## AlMe3 adsorbed on fluorinated rutile TiO2(110), with 5.2 terminal F and 5.2 bridging F per nm², coverage 0.87 per nm², reacted: split into AlCH3 (on F and O) and C2H6 (unbound), 2 Al-C bonds opened and 1 C-C bond formed
rev-vdW-DF2//r2SCAN+rVV10 results
remark: not checked against measurements; depends on the slab's thickness; counts from the monomer, though the vapour can be largely dimers; the surface is metastable, as it has a lower form; other products may be lower
reactive adsorption energy from the gas (negative if exothermic): -4.49 eV

## amorphous indium gallium zinc oxide with an atomic ratio of In:Ga:Zn = 10:1:1, O atom (bonded to 3 In and 1 Zn; 3.85 Å from the defect) at an O vacancy holding one H (charge -1; as H on metal; the missing O was bonded to 4 In; nearest metals In at 1.7 Å, In at 1.9 Å, In at 2.2 Å, In at 3.1 Å and In at 3.7 Å)
HSE06 on r2SCAN geometries results
remark: such values missed their lab check; a learned potential made the glass; it may ionize in a larger cell; metals trap two of the electrons, and in HSE06 such forms are almost never as stable as charge +1
quadrupole coupling C_Q of ¹⁷O: -3.05 MHz

## reaction Mo((CH3)3CN)2(N(CH3)2)2* → Mo(CH3C(CH2)(CH3)N)((CH3)3CN)(N(CH3)2)2* + H* on Mo(110) precovered with 9.1 NH per nm², 1.75 nm² cell
harmonic transition-state theory on rev-vdW-DF2 results
remark: this method missed its lab check on clean surfaces' barriers; it may split as it lands; the layer rearranges into a higher form than its reference, and a lower one may exist; getting through the layer probably has a higher barrier; may be too fast, as any rise to the separated fragments isn't counted
log10 of the forward rate constant in s⁻¹ (200 °C): 2.7
log10 of the forward rate constant in s⁻¹ (300 °C): 3.4
log10 of the forward rate constant in s⁻¹ (400 °C): 3.9

## β-Si3N4 (#176), P_Si-V_N, charge -1, spin 1/2, on the N site with 3 Si at a mean 1.74 Å, about C1 symmetry, nucleus: Si with 3 N at 1.78 to 1.83 Å, 2.82 Å from the atom with the most spin
DD-PBE0 on HSE06 geometries results
remark: this charge is never the stable one; the isotropic part lacks core polarization
isotropic ²⁹Si hyperfine coupling a: -402 MHz
axial ²⁹Si hyperfine coupling b (A∥ = a + 2b): -20.0 MHz

## diamond-cubic Ge, S_Ge-O_i, at the measured lattice, charge 0, atom: Ge with 1 O at 1.77 Å, 1 S at 2.34 Å and 2 Ge at 2.42 to 2.46 Å, 1.8 Å from the defect
r2SCAN ΔSCF results
remark: such values missed their lab check; one k-point can split like atoms by about 0.3 eV
initial-state part of the Ge 2p shift (relative to the perfect crystal): 0.53 eV
final-state (screening) part of the Ge 2p shift (relative to the perfect crystal): 0.33 eV

## aqueous cleavage of the Zn-O bond of Zn(OH)(H2O)2-OSn(OH)3 (a cluster model of an oxide of In, Ga, Zn or Sn, such as IGZO or ITO) by oxalic acid, 3 further explicit waters, etchant at 1 mol/L, a path on which the metal first binds the new group
ωB97M-V/SMD//B3LYP-D4 results
remark: this method missed its lab check; the vibrations don't confirm a saddle; the metal has fewer neighbors than in many solids, so may react far more easily than its film; the metal may hold too few waters; ωB97M-V's barriers on metals are below measured ones; forms with a further bridge, which can be much lower, were left out
Gibbs energy barrier at 25 °C (largest rise from the reactants or any minimum reached first): 49.9 kJ/mol
log10 of the Eyring rate per bond in s⁻¹ (25 °C, 1 mol/L of etchant): 4.1

## heavily Bi-doped 4H-SiC (P6_3mc) with 2.78% substitution on the C sublattice (1.3×10²¹ cm⁻³), periodic array of neutral dopants, site beside 4 Si (hexagonal), at the undoped r2SCAN lattice, site symmetry 3m, no spin-orbit coupling
TASK on r2SCAN geometries results
remark: not checked against measurements; another form is close in energy, and other methods may prefer it; the valence band edge is ill-defined
calculated mean energy of the second-lowest minority-spin impurity band in the gap (above the valence band edge): 0.71 eV
calculated bottom of the second-lowest minority-spin impurity band in the gap (above the valence band edge): 0.32 eV
calculated top of the second-lowest minority-spin impurity band in the gap (above the valence band edge): 1.02 eV
filling of the second-lowest minority-spin impurity band in the gap: 100 %
share on Bi of the second-lowest minority-spin impurity band in the gap: 32 %
share on Bi's neighbors of the second-lowest minority-spin impurity band in the gap: 14 %

## initially bare Ir(111), after adsorbing 15.7 Cl per nm², 0.76 nm² cell
r2SCAN+rVV10 results
remark: a rebuilt layer, which a real surface needn't reach; from a provisional projection
mean Cl-Ir ICOHP (added Cl bonded to 2 Ir, with at least one of those over 0.6 Å above it): -2.89 eV
mean Cl-Ir bond order ICOBI (added Cl bonded to 2 Ir, with at least one of those over 0.6 Å above it): 0.41

## single W atom on freestanding 1T-PtSe2 monolayer with one Se vacancy in the top Se layer
RPBE on r2SCAN+rVV10 geometries results
remark: not checked against measurements; may not be converged; assumes that the spin changes freely; a lower state that displaces an atom of the sheet isn't counted
barrier to pass through the sheet from its deepest site: 2.72 eV

## wurtzite GaN, P_N-H_i, charge 0, spin 1/2, about Cs symmetry
HSE results
remark: this charge is never the stable one
net spin on all the Ga atoms: 0.26 electrons
net spin on all the H atoms: 0.36 electrons
net spin on all the N atoms: 0.22 electrons
net spin on all the P atoms: 0.16 electrons

## reaction of [VO2(OH)2]⁻ with C4H6O6 in water to give [VO2(C4H4O6)(H2O)]⁻ and H2O, ligand, in any protonation state: L-tartrate
PBE0-D3(BJ)/SMD//B3LYP-D4 with no outer waters results
remark: not checked against measurements, and ωB97M-V/SMD's mean absolute error on binding constants is 8.1 log units
log10 of the equilibrium constant at 25 °C: 1.6

## the aqueous cleavage of the Si-N bond of SiF3-NHSiH3 (a cluster model of silicon nitride) by F⁻ with NH4⁺, 3 further explicit waters, etchant at 1 mol/L, its parts already together, associative path
PBE0-D3(BJ)/SMD//B3LYP-D4 results
remark: this method missed its lab check
Gibbs energy of the reactant complex relative to the separated reactants (25 °C): 15.9 kJ/mol
Gibbs energy of the first transition state relative to the separated reactants (Si-F forms, 25 °C): 20.4 kJ/mol
Gibbs energy of the first intermediate relative to the separated reactants (adduct, 25 °C): -28.1 kJ/mol
Gibbs energy of the second intermediate relative to the separated reactants (adduct, 25 °C): 11.7 kJ/mol
Gibbs energy of the third transition state relative to the separated reactants (H transfer, 25 °C): 7.8 kJ/mol
Gibbs energy of the third intermediate relative to the separated reactants (adduct, 25 °C): -19.9 kJ/mol